Relaxed structures from a DFT study of Sb on P's site in InAlP2 (P-4m2)

They can include metastable forms and reference structures, such as a clean host or a free molecule. Learned potentials proposed many of the starting structures, and made any amorphous part.

A periodic cell (Al12In12P23Sb), relaxed in r2SCAN with forces of up to 0.12 eV/Å left:
48
Lattice="-4.0164 -8.0328 -5.6938 4.0164 -8.0328 5.6938 -8.0328 4.0164 5.6938" pbc="T T T"
Al -6.212 -6.022 -2.744
P -2.045 -12.029 -1.601
P -6.051 -8.054 -1.516
P -1.964 -8.05 -1.51
P -6.059 -3.99 -1.518
P -1.964 -3.99 -1.517
In -4.011 -12.044 -0.003
In -4.009 -8.018 -0.01
In -8.058 -4.003 0.031
In -4.006 -4.018 -0.025
Sb 0.002 -14.057 1.54
P -4.024 -10.033 1.534
P -0.02 -10.041 1.547
P -3.998 -6.011 1.534
P -3.987 -2.017 1.538
P -8.026 -6.02 1.56
P 0.001 -6.029 1.568
P -7.955 -1.992 1.563
P 0.007 -2.014 1.552
Al 1.985 -10.063 2.818
Al -6.025 -10.045 2.835
Al -2.029 -10.041 2.839
Al -10.041 -6.001 2.832
Al -5.998 -6.003 2.823
Al 2.003 -6.031 2.85
Al -1.999 -2.007 2.843
Al -2.007 -6.024 2.851
Al -5.967 -2.007 2.857
Al -9.858 -2.004 2.962
P -5.991 -12.072 4.099
P 1.97 -8.062 4.094
P -5.985 -8.013 4.09
P -2.013 -8.037 4.138
P -6.012 -4.015 4.147
P -2 -4.014 4.139
P -6.016 -0.002 4.154
In -8.034 -7.914 5.559
In -4.018 -8.031 5.689
In 0.001 -8.05 5.682
In -7.999 -4.018 5.728
In -4.003 -4.017 5.688
In -8.005 -0.008 5.731
In -4.029 -0.014 5.731
P -4.042 -6.026 7.234
P -0.068 -6.037 7.216
P -4.026 -2.026 7.261
Al -2.04 -6.047 8.522
In -4.023 -4.139 11.26

A periodic cell (Al12In12P23Sb, charge +2), relaxed in r2SCAN:
48
Lattice="-4.0164 -8.0328 -5.6938 4.0164 -8.0328 5.6938 -8.0328 4.0164 5.6938" pbc="T T T"
Al -6.279 -6.008 -2.695
P -2.091 -12.04 -1.629
P -1.979 -8.052 -1.487
P -6.054 -8.042 -1.498
P -6.064 -3.989 -1.489
P -1.983 -3.974 -1.486
In -4.023 -8.01 0.014
In -4.023 -4.011 0.02
In -8.049 -8.033 0.055
In -8.054 -3.991 0.067
P -4.012 -10.039 1.525
P -3.996 -6.011 1.545
P -0.022 -10.143 1.576
P -8.011 -6.012 1.577
P -0.012 -6.019 1.553
P -7.939 -1.985 1.585
P -3.994 -1.999 1.555
P 0.004 -1.901 1.574
Sb 0.007 -14.065 1.661
Al -6.009 -10.041 2.806
Al -10.008 -5.97 2.828
Al -5.987 -5.996 2.83
Al -2.059 -10.06 2.866
Al -2.016 -6.023 2.855
Al -5.963 -2.001 2.883
Al -2.027 -1.98 2.863
Al -9.78 -1.989 3.017
P -5.957 -12.05 4.093
P 1.92 -8.052 4.064
P -5.953 -8.032 4.093
P -2.004 -8.039 4.123
P -1.998 -4.005 4.123
P -5.995 -4.02 4.157
P -5.999 0.019 4.158
In -8.043 -7.896 5.407
In -0.022 -8.051 5.698
In -3.989 -8.03 5.706
In -7.986 -4.046 5.7
In -3.989 -4.012 5.693
In -0.022 -4.007 5.693
In -7.99 0.036 5.7
P -4.025 -6.02 7.238
P -0.066 -6.028 7.21
P -4.014 -2.018 7.258
Al -6.008 -6.071 8.51
Al -2.031 -6.04 8.521
Al -6.029 -2.02 8.49
In -4.032 -4.116 11.103

A periodic cell (Al12In12P23Sb, charge +1, atomic moments summing to 0.5 μB), relaxed in r2SCAN with forces of up to 0.12 eV/Å left:
48
Lattice="-4.0164 -8.0328 -5.6938 4.0164 -8.0328 5.6938 -8.0328 4.0164 5.6938" pbc="T T T"
Al -6.245 -6.019 -2.719
P -2.067 -12.038 -1.613
P -6.041 -8.051 -1.508
P -1.962 -8.054 -1.498
P -6.057 -3.992 -1.503
P -1.969 -3.987 -1.501
In -4.022 -12.042 0.002
In -8.036 -8.05 0.042
In -4.006 -8.013 0
In -4.01 -4.02 -0.005
In -8.048 -4.003 0.052
P -4.015 -10.033 1.529
P -3.991 -6.014 1.539
P -3.983 -2.018 1.546
Sb 0.01 -14.062 1.601
P -0.015 -10.098 1.567
P -8.007 -6.027 1.564
P 0.003 -6.027 1.557
P -7.935 -1.989 1.567
P 0.017 -1.956 1.564
Al -6.013 -10.047 2.821
Al -10.011 -5.99 2.83
Al -5.986 -6.003 2.828
Al -2.043 -10.052 2.853
Al -2.005 -6.026 2.851
Al -5.957 -2.006 2.869
Al -2.005 -1.997 2.851
Al -9.807 -2.002 2.987
P -5.961 -12.065 4.098
P 1.942 -8.059 4.082
P -5.959 -8.026 4.091
P -2 -8.039 4.131
P -1.99 -4.012 4.129
P -5.999 -4.019 4.152
P -6 0.005 4.158
In -8.033 -7.919 5.484
In -0.009 -8.057 5.696
In -3.995 -8.03 5.694
In -7.983 -4.041 5.716
In -3.988 -4.018 5.684
In -7.99 0.018 5.714
P -4.026 -6.023 7.232
P -0.065 -6.035 7.209
P -4.013 -2.031 7.256
Al -6.017 -6.061 8.512
Al -2.032 -6.047 8.522
Al -6.019 -2.02 8.518
In -4.023 -4.128 11.177

A periodic cell (Al24In24P47Sb), relaxed in r2SCAN:
96
Lattice="0 8.0328 11.3876 8.0328 -12.0491 0 8.0328 12.0491 0" pbc="T T T"
In 8.034 -3.973 0.006
In 12.049 -4.013 -0.001
In 4.015 -0.005 0.005
In 8.033 0.015 0.007
In 12.051 -0.003 0.005
In 4.014 4.023 0.003
In 12.05 4.024 0.001
Sb 8.033 -10.04 1.534
P 8.03 -5.973 1.548
P 4.083 2.009 1.546
P 11.982 2.012 1.547
P 8.033 6 1.547
P 12.046 6.028 1.548
P 4.017 -2.009 1.553
P 8.031 -1.981 1.56
P 12.046 -2.009 1.554
P 8.034 2.014 1.552
P 4.018 6.028 1.55
P 8.033 9.988 1.554
Al 6.018 -6.014 2.843
Al 10.041 -6.013 2.841
Al 6.027 6.023 2.844
Al 10.036 6.021 2.844
Al 6.019 10.036 2.847
Al 10.044 10.036 2.848
Al 6.023 -2.002 2.853
Al 10.038 -2.001 2.853
Al 6.056 2.008 2.856
Al 10.008 2.009 2.857
Al 2.186 2.01 2.958
Al 13.879 2.008 2.956
P 6.023 -4.011 4.146
P 10.044 -4.011 4.145
P 6.031 4.019 4.142
P 10.032 4.019 4.144
P 6.024 8.028 4.142
P 10.04 8.027 4.142
P 2.044 -0.026 4.181
P 6.028 0.001 4.155
P 10.041 0.001 4.155
P 14.026 -0.027 4.18
P 2.039 4.05 4.171
P 14.028 4.046 4.171
In 8.033 -4.022 5.694
In 4.04 -0.02 5.733
In 8.035 0.001 5.705
In 12.03 -0.018 5.731
In 0.001 4.008 5.686
In 4.041 4.041 5.707
In 8.031 4.028 5.7
In 12.025 4.04 5.707
In 4.019 8.034 5.695
In 8.032 8.038 5.694
In 12.045 8.033 5.694
In 8.034 12.058 5.692
P 8.03 -6.034 7.239
P 8.032 -2.015 7.245
P 4.009 2.022 7.233
P 8.033 2.017 7.245
P 12.055 2.023 7.233
P 4.036 6.03 7.247
P 8.033 6.034 7.249
P 12.027 6.031 7.248
P 8.03 10.045 7.243
P 8.032 14.059 7.244
P 4.011 10.026 7.263
P 12.053 10.024 7.264
Al 6.028 -2.016 8.543
Al 10.034 -2.016 8.544
Al 6.009 2.031 8.521
Al 10.054 2.032 8.523
Al 2.02 6.005 8.517
Al 6.029 6.036 8.549
Al 14.04 6.006 8.519
Al 6.025 10.039 8.545
Al 10.034 10.041 8.544
Al 6.021 14.057 8.537
Al 10.04 14.058 8.537
Al 10.032 6.038 8.55
P 5.992 0.024 9.792
P 10.074 0.025 9.792
P 2.011 4.012 9.834
P 6.028 4.026 9.837
P 10.04 4.027 9.837
P 14.055 4.011 9.833
P 2.039 8.002 9.8
P 6.029 8.037 9.846
P 10.038 8.04 9.845
P 14.029 8.003 9.802
P 6.021 12.051 9.832
P 10.044 12.052 9.831
In 8.032 0.156 11.266
In 8.034 19.924 11.273
In 4.018 4.02 11.385
In 8.033 12.04 11.379
In 8.033 16.03 11.385

A periodic cell (Al24In24P47Sb, charge +1, atomic moments summing to 0.6 μB), relaxed in r2SCAN:
96
Lattice="0 8.0328 11.3876 8.0328 -12.0491 0 8.0328 12.0491 0" pbc="T T T"
In 4.022 -0.003 0.004
In 8.032 0.007 0
In 12.041 -0.002 0.003
In 4.021 4.025 -0.001
P 8.031 -6.012 1.548
P 4.018 -2.006 1.548
P 12.045 -2.005 1.549
P 4.089 2.012 1.543
P 8.034 2.014 1.547
P 11.977 2.013 1.543
P 4.019 6.028 1.544
P 8.03 6.018 1.539
P 12.042 6.027 1.542
Sb 8.034 -10.04 1.558
P 8.031 -1.998 1.56
P 8.032 10.028 1.556
Al 6.007 -6.024 2.838
Al 10.051 -6.021 2.838
Al 10.041 -2.006 2.849
Al 6.025 6.03 2.838
Al 10.034 6.027 2.837
Al 6.01 10.049 2.844
Al 10.052 10.049 2.845
Al 6.02 -2.005 2.851
Al 6.059 2.012 2.854
Al 10.005 2.009 2.855
Al 2.206 2.016 2.962
Al 13.86 2.01 2.959
P 6.022 -4.018 4.137
P 10.043 -4.016 4.138
P 6.03 0.001 4.148
P 10.04 0 4.148
P 6.034 4.025 4.137
P 10.029 4.023 4.138
P 6.029 8.036 4.133
P 10.033 8.033 4.132
P 2.041 -0.019 4.182
P 14.028 -0.021 4.181
P 14.028 4.045 4.173
P 2.042 4.052 4.177
In 8.032 -4.023 5.681
In 4.043 -0.012 5.725
In 8.035 0.002 5.694
In 12.028 -0.014 5.723
In 0 4.008 5.685
In 4.048 4.041 5.706
In 8.031 4.029 5.694
In 12.017 4.037 5.702
In 4.022 8.035 5.681
In 8.031 8.041 5.688
In 12.039 8.033 5.679
In 8.034 12.062 5.694
P 8.03 -6.028 7.235
P 8.033 -2.015 7.237
P 4.012 2.022 7.235
P 8.033 2.015 7.242
P 12.053 2.022 7.233
P 4.039 6.035 7.242
P 8.032 6.033 7.244
P 12.023 6.031 7.239
P 8.03 10.045 7.241
P 8.032 14.064 7.247
P 4.016 10.027 7.251
P 12.046 10.023 7.25
Al 6.021 -2.015 8.518
Al 10.04 -2.015 8.522
Al 6.01 2.038 8.515
Al 10.052 2.039 8.514
Al 2.022 6.006 8.506
Al 6.032 6.037 8.545
Al 10.029 6.038 8.544
Al 14.036 6.003 8.505
Al 6.025 10.04 8.541
Al 10.033 10.042 8.539
Al 6.021 14.061 8.535
Al 10.04 14.064 8.536
P 5.982 0.018 9.782
P 10.083 0.021 9.783
P 2.013 4.021 9.833
P 6.028 4.026 9.837
P 10.041 4.026 9.837
P 14.052 4.019 9.831
P 2.048 8.011 9.793
P 6.03 8.037 9.842
P 10.036 8.038 9.841
P 14.017 8.008 9.791
P 6.02 12.054 9.826
P 10.043 12.054 9.825
In 8.031 0.146 11.216
In 8.03 19.936 11.224
In 4.018 4.022 11.384
In 8.034 4.04 11.381
In 12.048 4.022 11.384
In 8.032 12.047 11.366
In 12.042 12.058 11.384
In 8.031 16.055 11.369

A periodic cell (Al12In12P23Sb, charge +2), relaxed in HSE06:
48
Lattice="-4.0164 -8.0328 -5.6938 4.0164 -8.0328 5.6938 -8.0328 4.0164 5.6938" pbc="T T T"
Al -6.296 -6.006 -2.682
P -2.104 -12.038 -1.629
P -6.043 -8.042 -1.497
P -1.984 -8.05 -1.483
P -6.06 -3.984 -1.484
P -1.988 -3.976 -1.481
In -8.044 -8.037 0.047
In -4.022 -8.007 0.021
In -4.025 -4.018 0.024
In -8.047 -3.996 0.07
P -4.019 -10.03 1.526
P -3.998 -6.014 1.545
P -0.007 -6.021 1.547
P -3.997 -2.009 1.548
P -0.02 -10.177 1.58
P -8.009 -6.021 1.565
P -7.934 -1.98 1.57
P 0.004 -1.865 1.579
Sb 0.001 -14.069 1.692
Al -6.017 -10.045 2.806
Al -10.001 -5.965 2.828
Al -5.989 -5.99 2.831
Al -2.066 -10.057 2.867
Al -2.016 -6.023 2.856
Al -5.963 -1.999 2.88
Al -2.035 -1.982 2.866
Al -9.767 -1.989 3.018
P -5.941 -12.055 4.093
P 1.904 -8.052 4.066
P -5.934 -8.031 4.085
P -2.002 -8.038 4.129
P -1.996 -4.007 4.128
P -6 -4.015 4.163
P -6.006 0.016 4.168
In -8.038 -7.896 5.376
In -0.029 -8.053 5.707
In -3.983 -8.022 5.706
In -7.989 -4.057 5.702
In -3.989 -4.011 5.688
In -0.027 -4 5.701
In -7.994 0.049 5.707
P -4.019 -6.014 7.228
P -0.069 -6.025 7.203
P -4.015 -2.02 7.242
Al -5.999 -6.074 8.511
Al -2.03 -6.047 8.521
Al -6.021 -2.019 8.492
In -4.03 -4.117 11.078

A periodic cell (Al12In12P23Sb, charge +1, net moment 1 μB), relaxed in HSE06 with forces of up to 0.10 eV/Å left:
48
Lattice="-4.0164 -8.0328 -5.6938 4.0164 -8.0328 5.6938 -8.0328 4.0164 5.6938" pbc="T T T"
Al -6.244 -6.022 -2.709
P -2.063 -12.039 -1.614
P -6.046 -8.053 -1.503
P -1.967 -8.053 -1.497
P -6.055 -3.993 -1.501
P -1.971 -3.987 -1.496
In -8.039 -8.043 0.043
In -4.009 -8.018 0.005
In -4.011 -4.018 0.003
In -8.045 -4.002 0.05
P -4.01 -10.04 1.526
P -3.991 -6.016 1.537
P 0.002 -6.027 1.548
P -3.985 -2.01 1.544
Sb 0.009 -14.059 1.62
P -0.011 -10.097 1.56
P -8.013 -6.021 1.561
P -7.943 -1.991 1.566
P 0.014 -1.955 1.563
Al -6.01 -10.047 2.816
Al -10.012 -5.989 2.834
Al -5.987 -6.003 2.824
Al -2.039 -10.053 2.855
Al -2.003 -6.025 2.852
Al -5.961 -2.009 2.867
Al -2.009 -1.999 2.857
Al -9.806 -2 2.995
P -5.963 -12.064 4.096
P 1.946 -8.058 4.08
P -5.957 -8.026 4.088
P -2.002 -8.039 4.132
P -1.995 -4.014 4.136
P -5.996 -4.021 4.152
P -6.001 0.002 4.156
In -8.028 -7.9 5.465
In -0.007 -8.052 5.694
In -3.995 -8.033 5.698
In -7.985 -4.038 5.709
In -3.991 -4.019 5.693
In -0.003 -4.013 5.694
In -7.989 0.016 5.712
P -4.024 -6.028 7.232
P -0.058 -6.034 7.213
P -4.014 -2.024 7.252
Al -6.015 -6.064 8.516
Al -2.026 -6.049 8.521
Al -6.022 -2.019 8.514
In -4.02 -4.144 11.163

A periodic cell (Al12In12P23Sb), relaxed in HSE06:
48
Lattice="-4.0164 -8.0328 -5.6938 4.0164 -8.0328 5.6938 -8.0328 4.0164 5.6938" pbc="T T T"
Al -6.201 -6.025 -2.746
P -2.041 -12.03 -1.597
P -6.053 -8.054 -1.513
P -1.969 -8.048 -1.509
P -6.062 -3.993 -1.517
P -1.972 -3.994 -1.511
In -4.012 -12.046 -0.003
In -8.044 -8.044 0.036
In -4.011 -8.02 -0.005
In -8.056 -3.999 0.031
In -4.013 -4.017 -0.015
Sb 0.003 -14.058 1.546
P -4.022 -10.038 1.533
P -0.015 -10.03 1.544
P -3.999 -6.011 1.532
P -3.988 -2.013 1.54
P 0.009 -2.019 1.548
P -8.027 -6.017 1.554
P 0.002 -6.026 1.557
P -7.964 -1.991 1.56
Al 1.989 -10.064 2.822
Al -6.025 -10.046 2.835
Al -2.025 -10.042 2.838
Al -10.04 -6.003 2.834
Al -5.999 -6.006 2.824
Al -2.004 -6.024 2.848
Al 2.003 -6.031 2.847
Al -1.996 -2.008 2.844
Al -5.972 -2.007 2.854
Al -9.865 -2.004 2.96
P -5.996 -12.073 4.104
P 1.97 -8.062 4.096
P -5.991 -8.014 4.095
P -2.011 -8.036 4.136
P -6.009 -4.015 4.146
P -2.006 -4.015 4.142
P -6.014 -0.003 4.152
In -8.034 -7.901 5.561
In -4.016 -8.032 5.689
In 0.002 -8.049 5.684
In -7.999 -4.013 5.722
In -4.005 -4.02 5.695
In -8.004 -0.005 5.725
P -4.038 -6.031 7.234
P -0.06 -6.037 7.216
P -4.025 -2.022 7.255
Al -2.033 -6.045 8.522
In -4.025 -4.151 11.257

A periodic cell (Al12In12P23Sb, charge +2), relaxed in DD-RSH-CAM:
48
Lattice="-4.0164 -8.0328 -5.6938 4.0164 -8.0328 5.6938 -8.0328 4.0164 5.6938" pbc="T T T"
Sb -4.015 -6.037 -3.993
Al -6.301 -6.006 -2.681
P -2.107 -12.037 -1.637
P -6.043 -8.042 -1.503
P -1.983 -8.05 -1.488
P -6.061 -3.983 -1.489
P -1.988 -3.976 -1.486
In -8.045 -8.038 0.047
In -4.022 -8.007 0.02
In -4.025 -4.018 0.023
In -8.048 -3.995 0.07
P -4.02 -10.03 1.532
P -0.022 -10.18 1.587
P -8.008 -6.022 1.571
P -3.998 -6.014 1.551
P -0.008 -6.021 1.554
P -7.931 -1.979 1.576
P -3.996 -2.01 1.553
P 0.004 -1.863 1.586
Al -6.017 -10.045 2.807
Al -10.001 -5.965 2.828
Al -5.988 -5.989 2.831
Al -2.066 -10.057 2.868
Al -2.016 -6.023 2.856
Al -5.961 -1.999 2.882
Al -2.034 -1.982 2.867
Al -9.763 -1.989 3.02
P -5.938 -12.055 4.086
P 1.901 -8.053 4.058
P -5.932 -8.03 4.078
P -2.002 -8.038 4.123
P -1.995 -4.007 4.122
P -6 -4.014 4.157
P -6.005 0.016 4.162
In -8.039 -7.898 5.374
In -0.028 -8.054 5.706
In -3.983 -8.021 5.706
In -7.988 -4.059 5.704
In -3.989 -4.011 5.688
In -0.026 -3.999 5.701
In -7.993 0.05 5.708
P -4.02 -6.014 7.233
P -0.072 -6.025 7.208
P -4.015 -2.021 7.249
Al -6 -6.075 8.511
Al -2.031 -6.047 8.521
Al -6.022 -2.019 8.492
In -4.03 -4.116 11.075

A periodic cell (Al12In12P23Sb, charge +1, net moment 1 μB), relaxed in DD-RSH-CAM with forces of up to 0.13 eV/Å left:
48
Lattice="-4.0164 -8.0328 -5.6938 4.0164 -8.0328 5.6938 -8.0328 4.0164 5.6938" pbc="T T T"
Al -6.249 -6.022 -2.707
P -2.065 -12.039 -1.622
P -6.046 -8.053 -1.508
P -1.966 -8.053 -1.501
P -6.056 -3.992 -1.506
P -1.97 -3.987 -1.501
In -4.019 -12.045 0.001
In -8.039 -8.044 0.044
In -4.009 -8.017 0.004
In -4.011 -4.019 0.003
In -8.046 -4.001 0.052
P -4.011 -10.039 1.532
P -3.99 -6.016 1.542
P -3.984 -2.011 1.55
Sb 0.009 -14.059 1.627
P -0.012 -10.099 1.568
P -8.012 -6.021 1.567
P 0.001 -6.028 1.555
P -7.94 -1.99 1.572
P 0.014 -1.953 1.57
Al -6.011 -10.047 2.817
Al -10.012 -5.988 2.834
Al -5.987 -6.002 2.824
Al -2.041 -10.053 2.855
Al -2.004 -6.025 2.853
Al -5.959 -2.008 2.868
Al -2.009 -1.999 2.858
Al -9.801 -2 2.997
P -5.96 -12.065 4.088
P 1.944 -8.059 4.072
P -5.955 -8.025 4.08
P -2.002 -8.039 4.127
P -5.995 -4.021 4.146
P -1.994 -4.014 4.13
P -6 0.002 4.151
In -8.029 -7.899 5.461
In -0.007 -8.052 5.694
In -3.995 -8.033 5.698
In -7.984 -4.039 5.71
In -3.99 -4.019 5.692
In -7.988 0.017 5.712
P -4.025 -6.028 7.237
P -0.061 -6.034 7.217
P -4.014 -2.025 7.258
Al -6.016 -6.065 8.515
Al -2.028 -6.049 8.521
Al -6.022 -2.02 8.515
In -4.02 -4.146 11.159

A periodic cell (Al12In12P23Sb), relaxed in DD-RSH-CAM with forces of up to 0.12 eV/Å left:
48
Lattice="-4.0164 -8.0328 -5.6938 4.0164 -8.0328 5.6938 -8.0328 4.0164 5.6938" pbc="T T T"
Al -6.207 -6.025 -2.743
P -2.043 -12.03 -1.604
P -6.053 -8.054 -1.518
P -1.968 -8.049 -1.513
P -6.063 -3.993 -1.522
P -1.97 -3.993 -1.516
In -4.011 -12.046 -0.003
In -8.045 -8.045 0.036
In -4.011 -8.019 -0.006
In -8.057 -3.998 0.032
In -4.013 -4.017 -0.016
P -4.023 -10.037 1.538
P -3.999 -6.011 1.537
P -3.987 -2.014 1.545
Sb 0.003 -14.059 1.553
P -0.016 -10.031 1.55
P -8.027 -6.017 1.56
P 0.002 -6.026 1.563
P -7.961 -1.991 1.566
P 0.008 -2.018 1.554
Al 1.988 -10.065 2.822
Al -6.025 -10.046 2.835
Al -2.026 -10.042 2.839
Al -10.04 -6.002 2.834
Al -5.999 -6.005 2.824
Al -2.004 -6.024 2.849
Al 2.002 -6.032 2.847
Al -1.996 -2.008 2.845
Al -5.97 -2.008 2.855
Al -9.861 -2.003 2.963
P -5.994 -12.073 4.096
P 1.968 -8.062 4.089
P -5.989 -8.013 4.087
P -2.01 -8.036 4.131
P -6.009 -4.015 4.141
P -2.005 -4.015 4.137
P -6.014 -0.003 4.146
In -8.034 -7.896 5.556
In -4.015 -8.032 5.689
In 0.002 -8.049 5.684
In -7.998 -4.013 5.723
In -4.005 -4.02 5.695
In -8.003 -0.004 5.726
P -4.04 -6.031 7.239
P -0.063 -6.037 7.221
P -4.026 -2.023 7.261
Al -2.035 -6.046 8.522
In -4.025 -4.156 11.253
